According to HSE06@PBE, the (010) facet of SnCd₂O₄ in Pbam (14.9 Å thin film) has a conduction band minimum below the vacuum level of 5.3 eV.